First-principles data

RPBE + transition-state theory with r2SCAN vibrations predicts that the Si adatom on a MnP-type PdSi(001) surface whose outermost layer is silicon (ideal cut, lowest-energy termination) (remark: the same calculation in r2SCAN missed its lab check on pure metals' adatoms; its lowest form is Si vacancy plus 2 × Si adatom; a lower path may exist; a lower form of the defect may exist; may depend on the cell's size; this ideal face wouldn't be stable in equilibrium; an unusually large prefactor, for which the harmonic approximation is untested) has a base-10 logarithm of the defect diffusion coefficient (cm²/s) across [010] at 300 °C of -9.2.